Ge on Al's site next to interstitial N in wurtzite AlN (P63mc) (charge +1, spin 1/2, about Cs symmetry) was studied in r2SCAN on HSE06 geometries, where its N↑ − N↓ summed over all Al atoms equals 0.06 electrons, its N↑ − N↓ summed over all Ge atoms equals -0.01 electrons and its N↑ − N↓ summed over all N atoms equals 0.94 electrons. Within hybrid DFT (HSE06), the La-Ga pair (La_Al–Ga_Al) in alpha-Al2O3 (R-3c) (Q = +2, S = 1, ~C1) is found to have a N↑ − N↓ summed over all Al atoms of -0.03 electrons, a N↑ − N↓ summed over all Ga atoms of -0.01 electrons, a N↑ − N↓ summed over all La atoms of 0.04 electrons and a N↑ − N↓ summed over all O atoms of 2.00 electrons.